Computed values

monoclinic HfO2, complex formed by a vacancy on the oxygen sublattice and zirconium replacing hafnium, charge +1, spin 1/2, on the O site with 3 Hf at a mean 2.08 Å, about C1 symmetry, nucleus: O with 4 Hf at 2.10 to 2.29 Å, 6.01 Å from the atom with the most spin by hybrid DFT (HSE06) => ¹⁷O hyperfine coupling (A_xx + A_yy + A_zz)/3 -12.6 MHz, axial component of the ¹⁷O hyperfine tensor, (A∥ − A_iso)/2 -1.38 MHz, C_Q(¹⁷O) -1.05 MHz, EFG asymmetry parameter η 0.49, integrated spin magnetization in the atom's Voronoi volume 0.010 electrons, PAW-sphere s spin population of the atom 0.001 electrons